CHGNet 0.3.0 (machine-learned potential) run on Ca6TaSO7 [#216] finished: lowest optical phonon frequency at Γ (imaginary shown as negative) = -57.99 cm⁻¹
BEEF-vdW run on Hf2GaAl3 [R-3m] finished: lowest optical phonon frequency at Γ (imaginary shown as negative) = 106.4 cm⁻¹
optPBE-vdW run on CaCd2AsSb [#156] finished: lowest optical phonon frequency at Γ (imaginary shown as negative) = 53.38 cm⁻¹
rVV10 run on C2H10N2O5 [#18], at 4 GPa finished: lowest optical phonon frequency at Γ (imaginary shown as negative) = 70.53 cm⁻¹
SevenNet-0 (machine-learned potential) run on Cs4RbAuO2Te [#123] finished: lowest optical phonon frequency at Γ (imaginary shown as negative) = 26.25 cm⁻¹
PET-MAD-S 1.6 (machine-learned potential) run on Cu2Si2PBi3 [#5] finished: lowest optical phonon frequency at Γ (imaginary shown as negative) = 42.14 cm⁻¹
PET-MAD-S 1.6 (machine-learned potential) run on Zr4RhCu [#65] finished: lowest optical phonon frequency at Γ (imaginary shown as negative) = 54.32 cm⁻¹
HSE06 run on W7Ni [#229] finished: lowest optical phonon frequency at Γ (imaginary shown as negative) = 40.58 cm⁻¹
r2SCAN+D3(BJ) run on TiSnSe2Te2 [#10] finished: lowest optical phonon frequency at Γ (imaginary shown as negative) = 39.33 cm⁻¹
PET-OMAD-S (machine-learned potential) run on La4AgAuPb4 [#8] finished: lowest optical phonon frequency at Γ (imaginary shown as negative) = 21.17 cm⁻¹
WC run on Li4Zn3 [#191] finished: lowest optical phonon frequency at Γ (imaginary shown as negative) = 78.01 cm⁻¹
PET-OMat-S (machine-learned potential) run on HfZrSiGe [#11] finished: lowest optical phonon frequency at Γ (imaginary shown as negative) = 102.4 cm⁻¹
rVV10 run on C6H18Cr2N12 [R-3], at 4 GPa finished: lowest optical phonon frequency at Γ (imaginary shown as negative) = 63.63 cm⁻¹
MACE-MPA-0 (machine-learned potential) run on Ca2PdAu3Ga2 [P3m1] finished: lowest optical phonon frequency at Γ (imaginary shown as negative) = 45.09 cm⁻¹
rVV10 run on C8H7BrO2Ru [#2], at 4 GPa finished: lowest optical phonon frequency at Γ (imaginary shown as negative) = 55.46 cm⁻¹
PBEsol run on lithium monoboride [#194], on the lattice of RhB finished: lowest optical phonon frequency at Γ (imaginary shown as negative) = -451.8 cm⁻¹